Simulation summary

When the 4H-SiC(0001)/Nb3Pb interface is calculated with r2SCAN, the specific interfacial energy is 1.48 J/m2.
We ran HSE06 with spin–orbit coupling on the junction between CdS and ZnTe0.6875Se0.3125, coherently strained to (110)-oriented InP and found that its conduction band lineup (ZnTe0.6875Se0.3125 measured from CdS) is 1.035 eV, its valence band lineup (CdS measured from ZnTe0.6875Se0.3125) is -1.254 eV, its calculated band gap of CdS is 2.087 eV and its calculated band gap of ZnTe0.6875Se0.3125 is 1.868 eV.
We ran r2SCAN with hybrid band edges on 1L MoS2 covered by a-Si0.9Zn0.1O1.9 (remark: a learned potential made the glass; this method failed its lab check) and found that its conduction band offset (Si0.9Zn0.1O1.9 relative to MoS2) is 2.503 eV and its valence band offset (hole barrier) is 4.311 eV.
We ran r2SCAN+rVV10 on the Fe3Si(110) [Fm-3m]/Sb2Se3(100) [Pnma] interface and found that its shortest nearest-neighbor distance across the interface is 2.35 Å and its interface dipole is 0.27 eV.
When Rh(111) on PdCoO2(01−12) (delafossite structure) is calculated with r2SCAN+rVV10, the work of separation is 2.49 J/m2, the adhesion work (no more than twice the surface energy of the metal) is 2.49 J/m2, the contact angle is 94 deg and the equilibrium interfacial distance d_0 is 1.92 Å.
When the Co3Mg/a-ZrO2 interface is calculated with r2SCAN (remark: a learned potential made the glass), the electrode work function (WF) after interface cleavage is 3.495 eV and the unrelaxed interfacial separation energy per unit area is 2.445 J/m2.
We ran r2SCAN+rVV10 with HSE06 band edges on a RuO2(110) [P4_2/mnm]/HgCdTe2(001) [P-4m2] [zincblende (100)] stack (remark: this method failed a lab check: a barrier's change between two metals on one substrate) and found that its electron Schottky barrier is -0.48 eV and its hole Schottky barrier is 0.91 eV.
When 4H-SiC covered by a-BO0.91N0.39 is calculated with dielectric-dependent PBE0 (remark: a learned potential made the glass), the calculated energy gap of the insulator is 8.110 eV.
We ran HSE06 on B in place of Si at the interface of CoSi2(111) on Si(111), type A (1.95×10¹⁴ per cm²) (remark: another sort of site lies lower; a nearly equal site gives another shift; the Fermi level reaches a band edge; a lone dopant may differ; an idealized interface; the same calculation in r2SCAN failed its lab check) and found that its ΔSBH for electrons (doped − undoped) is 0.82 eV.
When I4/mmm TiAl3(001) on Cm B4C(010) is calculated with r2SCAN+rVV10 with HSE06 band edges (remark: this method failed a lab check: a barrier's change between two metals on one substrate), the electron Schottky barrier is 1.75 eV and the hole Schottky barrier is 2.04 eV.
We ran r2SCAN+rVV10 with HSE06 band edges on a Cu3Al(001) [Pmmn]/BaTiO3(100) [P4mm] stack (remark: this method failed a lab check: a barrier's change between two metals on one substrate) and found that its electron Schottky barrier is 0.15 eV and its hole Schottky barrier is 3.13 eV.
When the Si(111)/Y3Si5 interface, with interfacial Se is calculated with r2SCAN with HSE06 band edges (remark: this method failed its lab check), the electron Schottky barrier is 0.15 eV and the hole Schottky barrier is 0.96 eV.
When the YFeO3(001) [Pnma]/Si3Ge(112) [P-4m2] [diamond structure (110)] interface is calculated with r2SCAN+rVV10, the work of separation is 2.06 J/m2, the shortest nearest-neighbor distance across the interface is 1.73 Å and the interface dipole is -1.36 eV.
When MgPd on 3C-SiC(110) is calculated with r2SCAN with HSE06 band edges (remark: this method failed its lab check), the electron Schottky barrier is 0.28 eV and the hole Schottky barrier is 1.95 eV.
We ran r2SCAN+rVV10 on the Dy2O2Te(103) [I4/mmm]/AlGaAs2(100) [P-4m2] [zincblende (110)] interface and found that its work of separation is 0.94 J/m2, its shortest nearest-neighbor distance across the interface is 1.84 Å and its interface dipole is -1.51 eV.
We ran r2SCAN+rVV10 with HSE06 band edges on a TaAs(001) [I4_1md]/GaP(100) [F-43m] stack (remark: this method failed a lab check: a barrier's change between two metals on one substrate) and found that its electron Schottky barrier is 1.61 eV and its hole Schottky barrier is 0.61 eV.